Simulation summary

1. a-In–Ga–Zn–O with cation ratio In:Ga:Zn = 5:1:3, O atom (bonded to 2 In and 1 Ga at 1.91 to 2.15 Å), defect-free, quenched sample 3: HSE06 on r2SCAN geometries (remark: such values missed their lab check; a learned potential made the glass) ¹⁷O quadrupole coupling constant (C_Q) 5.63 MHz
2. bcc Nb, boron hopping between interstitial positions, path: the lowest for long-range travel: DFT (PBEsol) (remark: this method makes the host too soft in shear; an unconfirmed saddle; this method missed its lab check) dE_m/dε for in-plane biaxial strain, (110) plane (ε > 0 in tension, min. over orientations) -51 meV/%, highest slope of migration energy vs. tensile biaxial strain in the (110) plane among hop orientations 96 meV/%, smallest signed change in migration barrier per unit tensile strain over all orientations, uniaxial stress along [100] -54 meV/%, largest (most positive) strain coefficient of the migration energy among orientations, under uniaxial tension along [100] 104 meV/%
3. amorphous InGaZnO4 quenched at 3 K/ps, O atom (bonded to 2 In and 1 Zn; 3.65 Å from the defect) at an O vacancy holding one H (charge +1; as H on metal; the missing O was bonded to 2 In and 1 Zn; nearest metals Zn at 2.1 Å, In at 2.1 Å, In at 2.1 Å, Ga at 3.0 Å and Zn at 3.5 Å): r2SCAN meta-GGA (remark: such values missed their lab check; a learned potential made the glass; the sign means little, as η is near 1) ¹⁷O quadrupole coupling constant (C_Q) -4.94 MHz, quadrupolar asymmetry parameter η_Q 0.98
4. gas-phase electron-impact dissociative ionization ZnI2 + e⁻ → I⁺ + ZnI + 2e⁻: CCSD(T)//ωB97X-D3(BJ) (remark: not checked against measurements) thermochemical onset at 0 K 13.48 eV
5. reaction of the OH⁻ anion with GeH2(OH)–TeGeH3 (model compound for GeTe) that cleaves the Ge–Te linkage in water, 3 further explicit waters, etchant at 1 mol/L, an alternative to the lowest path found, associative path: PBE0-D3(BJ)/SMD//B3LYP-D4 (remark: this method missed its lab check) ΔG‡ at 25 °C (maximum rise in G from the reactants or any prior minimum) 47.9 kJ mol⁻¹
6. (2×2) phase of fcc-site O on Ir(111) at 1/4 ML coverage, C atom (in C6H15O3Si; bonded to 3 H and C; 2.7 Å above the adsorbate-free surface's top heavy atom) of reacted Si(OEt)4 (split into C6H15O3Si (on Ir and O) and C2H5O (on Ir)), coverage 0.98 per nm²: RPBE ΔSCF on r2SCAN+rVV10 geometries (remark: not checked against measurements; other products may be lower) core-level C 1s binding-energy shift (relative to C bonded to 3 H and C in gaseous Si(OEt)4, after adding the adsorbate-free surface's work function) -0.71 eV
7. amorphous In-Ga-Zn oxide (In:Ga:Zn = 1:3:6), metal atom (of those within 4 Å) whose 1s level changes most at an O vacancy (charge +2): LAK ΔSCF on r2SCAN geometries (remark: not checked against measurements; a learned potential made the glass; some sites aren't minima in HSE06; some sites include a lasting rearrangement of the glass) Zn 2p ΔBE spread (1σ over the 12 selected sites that are Zn) 0.44 eV
8. cubic TiN (Fm-3m, no. 225), (3 -1 1) facet, unreconstructed, vicinal to (100), second lowest-energy edge termination in PBEsol at midway chemical potentials, whose least coordinated atom is Ti with 3 neighbours, with 0.5 fewer N atoms per period than the crystal and its terraces would have: r2SCAN+rVV10 on rescaled PBEsol geometries (remark: not checked against measurements; run without spin, though a magnetic state lies lower) WF 3.5 eV